Simulation summary

According to PBE, a hcp rhodium metal(11-20) slab (6.8 Å film) has a mean distance to the nearest neighbour of 2.620 Å, a distance between the film's outermost nuclei of 5.205 Å and a shortest distance between two atoms of 2.603 Å.
According to PBE+D3(BJ), a two-dimensional structure of Ga$_{2}$SbAs (P4mm) (3 layers) has a cleavage energy of 0.76 J/m².